r2SCAN meta-GGA predicts that Au3 Bi1 Sb1 Sn1 (space group Cmcm) has a bulk modulus B of 80 GPa.
DFT (PBEsol) gives Ga2Al3N4P (space group I-4m2) a bulk modulus B of 163 GPa.
DFT (PBEsol) predicts that O4 Sc1 W1 (space group Cmmm) has a bulk modulus B of 214 GPa.
SevenNet-l3i5 (machine-learned potential) gives Ag2 Cu3 In1 (space group Cm) a bulk modulus B of 101 GPa.
DFT (PBEsol) predicts that Hf1 Mg3 Ni4 (space group P4/mmm) has a bulk modulus B of 104 GPa.
r2SCAN meta-GGA gives Hg3 Pb1 Te4 (space group Pm-3m) a bulk modulus B of 48 GPa.
PET-OMAD-S (machine-learned potential) predicts that Nb1 Ru5 Si4 (space group P4/mmm) has a bulk modulus B of 243 GPa.
MACE-MPA-0 (machine-learned potential) predicts that Al1 B6 Fe6 Ga2 (space group C2/m) has a bulk modulus B of 192 GPa.